[PBE0-D3(BJ)//ωB97X-D3(BJ)] dissociative (e,2e) ionization of gas-phase FeCl₂(CO)₃ to CO⁺ and neutral FeCl₂(CO)₂ (remark: not checked against measurements; a ground state's spin is unsure): minimum energy thermochemically required for the reaction at 0 K = 14.15 eV
[ωB97M-V/C-PCM//B3LYP-D4] Si etch reaction in which HF₂⁻(aq) accompanied by NH₄⁺(aq) cleaves the Si-Si bond of the model cluster Si(OH)₃-SiH₃, microsolvated by 3 additional H2O, c(preassociated etchant) = 1 mol/L, associative path (remark: this method missed its lab check): relative Gibbs energy of IM3 at 25 °C (bond broken, new group bound to the center, separated reactants = 0) = 53.0 kJ mol⁻¹, Gibbs energy ΔG of the 2-fold H-transfer transition state TS4 referenced to the separate reactants at 25 °C = 70.7 kJ mol⁻¹, relative free energy of the product complex (PC) at 25 °C, with the sum of the isolated reactants set to zero = -114.2 kJ mol⁻¹